At the RPBE on r2SCAN geometries level, one impact of a neutral 25 eV Ar atom on β-Si3N4(0001) with 6.0 nm⁻² surface Si–H species and 6.0 nm⁻² NH (normal incidence, aimed 0.1 Å from the highest Si atom, on a line passing 0.90 Å from an H 1.0 Å above the top and 0.10 Å from an Si 0.1 Å below the top, slab at 0 K, at the moment of greatest force on the projectile) (remark: not checked against measurements; one trajectory, not a mean) shows a P.E. w.r.t. the resting slab and a non-interacting projectile of 15.25 eV.
According to PBEsol on r2SCAN geometries, one impact of a neutral 5 eV F atom on fluorinated m-HfO2(-111) slab with F coverage of 18.3 nm⁻² (normal incidence, aim point 0.1 Å from the highest-lying Hf, line–atom distances 0.54 Å (F, 1.8 Å above top) and 0.10 Å (Hf, at top), 0 K slab, at the peak of the force on the projectile) (remark: not checked against measurements; one trajectory, not a mean) has a P.E. w.r.t. the resting slab and a non-interacting projectile of 1.85 eV.